Computed values

DFT (r2SCAN) gives a neutral C vacancy (site 2 of 3) in ordered Zr0.25Ti1.75C [Pm] (36-atom simulation cell, with respect to the elemental phases) a ΔE_f of 3.11 eV.
PET-OMat-S (machine-learned potential) predicts that the (0001) surface plane of Ti-Co compound TiCo3 [P63/mmc] (14.4 Å slab) has a surface formation energy of 2.19 J m⁻².
GW (G₀W₀@r2SCAN) gives ordered AlP0.625As0.375 [Pm] a calculated band gap of 2.13 eV.
BEEF-vdW predicts that a neutral Mg vacancy in ordered Mg0.25Cd0.25Zn0.5O [I-42m] (32-atom simulation cell, with respect to the elemental phases) has a ΔE_f of 8.08 eV.
MS1 predicts that a neutral Zn vacancy (site 1 of 4) in ZnO [R3m] (32-atom cell, O-rich) (remark: doubtful: it includes the strain energy of another functional's geometry) has a ΔE_f of 2.31 eV.
DFT (r2SCAN) predicts that the Ca-Mg-Au compound Ca2MgAu [P4/mmm] has an a of 3.635 Å, a lattice constant c of 8.263 Å, a ρ of 4.585 g cm⁻³, an average nearest-neighbour interatomic distance of 3.207 Å and a min. internuclear distance of 3.107 Å.
HSE12 predicts that the (100) surface of Sn4GeTe5 [I4] (9.8 Å film) has an EA of 3.43 eV.
DFT (r2SCAN) predicts that S-site Bi in MgCd5STe5 [P3m1] (1 out of 4) has an a of 4.573 Å, a lattice constant c of 22.33 Å, a mean dopant-site bond length (CN = 4) of 2.914 Å and a relative change in mean atomic volume of 1.663 %.
hybrid DFT (HSE06) gives the (11-20) surface plane of O3-sodium cobalt oxide (8.7 Å slab) a highest spin moment of any atom of 2.919 μB.
DFT (PBEsol) predicts that the (100) surface plane of BaMn2PAs [I4mm] (5.7 Å slab) has a surface formation energy of 1.39 J m⁻².
vdW-DF-C09 gives Hf substituting for Ca (8-fold site) in Ca4MgAg5 [P4/mmm] (1 in 16) a DOS within ~0.4 eV of E_F of 0.591 states/eV per atom.
rev-vdW-DF2 gives a film with its surfaces parallel to the (010) planes of Sc-Pd-Au compound ScPdAu4 (~9 Å thick, indexed on the ordered crystal's axes, outermost Au replaced by Ag) a DOS within ~0.2 eV of E_F of 0.513 states/eV per atom.